r2SCAN predicts that Ca3Cr3N5 (P-1) has an elastic constant (C24) of 0.3 GPa, an elastic constant (C25) of -9.7 GPa, an elastic constant (C26) of 19.4 GPa, an elastic constant (C34) of -2.9 GPa, an elastic constant (C35) of -18.5 GPa and an elastic constant (C36) of 0.6 GPa.

r²SCAN+rVV10 gives orthorhombic CaBr2 an elastic constant (C44) of 11.5 GPa, an elastic constant (C55) of 8.4 GPa and an elastic constant (C66) of 27.0 GPa.

r2SCAN predicts that TaFe5Pt6 (Cmmm) has an elastic constant (C44) of 111 GPa, an elastic constant (C55) of 113 GPa and an elastic constant (C66) of 174 GPa.

r2SCAN predicts that monoclinic Sr3Hf2ZrAs6 (C2/m) has an elastic constant (C46) of 20.7 GPa.

r²SCAN+rVV10 predicts that monoclinic Rb2PbThSe4 (P2/m) has an elastic constant (C46) of 9.9 GPa.

r²SCAN+rVV10 gives C16H8Cl2N2O2S2 (P-1) an elastic constant (C45) of 6.5 GPa, an elastic constant (C46) of -12.3 GPa and an elastic constant (C56) of -7.5 GPa.

r2SCAN gives KNaTiO3 (C2/c) an elastic constant (C46) of -8.7 GPa.

r²SCAN+rVV10 gives C5H7AgO2 (P21/c) an elastic constant (C11) of 24.5 GPa, an elastic constant (C12) of 14.6 GPa, an elastic constant (C13) of 17.2 GPa, an elastic constant (C22) of 37.2 GPa, an elastic constant (C23) of 13.7 GPa and an elastic constant (C33) of 34.4 GPa.

r²SCAN+rVV10 predicts that triclinic C8H9BrF3NO (P1) has an elastic constant (C24) of -0.3 GPa, an elastic constant (C25) of 0.2 GPa, an elastic constant (C26) of -0.7 GPa, an elastic constant (C34) of -1.6 GPa, an elastic constant (C35) of 0.1 GPa and an elastic constant (C36) of 0.1 GPa.

r²SCAN+rVV10 gives triclinic GaS2 (P-1) an elastic constant (C24) of -1.7 GPa, an elastic constant (C25) of -0.5 GPa, an elastic constant (C26) of 2.9 GPa, an elastic constant (C34) of -11.7 GPa, an elastic constant (C35) of 13.4 GPa and an elastic constant (C36) of -5.5 GPa.

r2SCAN gives TaPt5 (C2/m) an elastic constant (C11) of 369 GPa, an elastic constant (C12) of 232 GPa, an elastic constant (C13) of 197 GPa, an elastic constant (C22) of 385 GPa, an elastic constant (C23) of 235 GPa and an elastic constant (C33) of 388 GPa.

r2SCAN predicts that monoclinic Y6C2SeS3 (C2/m) has an elastic constant (C44) of 91.7 GPa, an elastic constant (C55) of 63.7 GPa, an elastic constant (C66) of 60.7 GPa, an elastic constant (C15) of 11.6 GPa, an elastic constant (C25) of -7.5 GPa and an elastic constant (C35) of -2.7 GPa.

r²SCAN+rVV10 gives monoclinic La3SnTe2 (C2/c) an elastic constant (C11) of 93.2 GPa, an elastic constant (C12) of 28.6 GPa, an elastic constant (C13) of 43.8 GPa, an elastic constant (C22) of 96.3 GPa, an elastic constant (C23) of 44.4 GPa and an elastic constant (C33) of 80.0 GPa.

r²SCAN+rVV10 predicts that Ba3B2S6 (C2/c) has an elastic constant (C46) of -1.9 GPa.

r²SCAN+U predicts that monoclinic KVOF3 (C2/m) has an elastic constant (C11) of 48.5 GPa, an elastic constant (C12) of 13.7 GPa, an elastic constant (C13) of 23.5 GPa, an elastic constant (C22) of 115 GPa, an elastic constant (C23) of 21.1 GPa and an elastic constant (C33) of 57.1 GPa.

r2SCAN gives K2Na2Eu4Ta2O13 (C2/c) an elastic constant (C44) of 40.9 GPa, an elastic constant (C55) of 47.0 GPa, an elastic constant (C66) of 37.2 GPa, an elastic constant (C15) of -10.7 GPa, an elastic constant (C25) of 3.5 GPa and an elastic constant (C35) of -22.3 GPa.